DFT results

| crystal | symmetry | case | theory | calculated band gap [eV] |
|---|---|---|---|---|
| tetragonal Tl2In2IClBr2 | P4mm, #99 | -3.6% [110] uniaxial strain | HSE06@PBE | 1.95 |